First-principles data

With r2SCAN+rVV10, we obtain for a polar o-phase (Pca21) ZrO2 (001) film with 6 layers of metal ions and vacuum on both sides (Ce-doped in the outermost cation plane of the positive polar face, 1 Zr replaced per 1×2 cell of 53 Å², 2 OH⁻ per cell added to that face and 2 H⁺ to the negative face, polar axis c) (remark: this method missed its lab check) a segregation energy from the film's middle (negative if favorable) of -0.599 eV per Ce.